Q: What does r2SCAN meta-GGA give for a (110)-oriented surface of intermetallic Mg₂Pt [I4/mcm] (outermost layer 2 Mg, subsurface Mg)?
A: The WF is 3.64 eV.

Task: estimate the r2SCAN meta-GGA result for the (0001) surface of Zr10Al6O [P-31m] (ending in half a plane of Zr over Zr3Al3).
Answer: WF 3.49 eV

Task: estimate the r2SCAN meta-GGA result for a (100)-oriented surface of scandium sulfide (Sc₂S) [P4/nmm] (outermost layer half a plane of Sc₂S, subsurface Sc₂S).
Answer: WF 3.32 eV

Task: estimate the r2SCAN meta-GGA result for a (001)-oriented surface of intermetallic CoPd₇ [I4/mmm] (outermost layer 2 Pd, subsurface CoPd).
Answer: WF 4.91 eV

Q: What does r2SCAN meta-GGA give for the (01-12) surface of Nb2Zn3Al [R-3m] (ending in 2 Zn over Nb)?
A: The WF is 4.51 eV.

Q: What does r2SCAN meta-GGA give for a (111)-oriented surface of intermetallic GdV₂Al₂₀ [Fd3̄m] (outermost layer Gd, subsurface 3 Al)?
A: The WF is 3.94 eV.

Q: What does r2SCAN meta-GGA give for the (001) surface of ZrNbP [Pnma] (ending in Zr over P)?
A: The WF is 3.93 eV.

Q: What does r2SCAN meta-GGA give for a (112̄0)-oriented surface of intermetallic HfRhGa [P6̄2m] (outermost layer half a plane of Ga, subsurface 2 Ga)?
A: The WF is 4.34 eV.

Task: estimate the r2SCAN meta-GGA result for a (110)-oriented surface of L12 Ir₃Ti [Pm3̄m] (outermost layer 2 Ir, subsurface TiIr).
Answer: WF 4.68 eV

Task: estimate the r2SCAN+rVV10 result for a (001)-oriented surface of niobium selenide (NbSe₃) [P2₁/m] (outermost layer Se, subsurface Nb, half a plane of Se and Se).
Answer: WF 4.97 eV

Q: What does r2SCAN meta-GGA give for the (100) surface of MnCo2Al3 [P4/mmm] (ending in 3 Al over MnCo2)?
A: The WF is 3.53 eV.

Task: estimate the r2SCAN meta-GGA result for a (0001)-oriented surface of titanium aluminum carbide (Ti₄AlC₃) [P6₃/mmc] (outermost layer Al, subsurface Ti).
Answer: WF 4.30 eV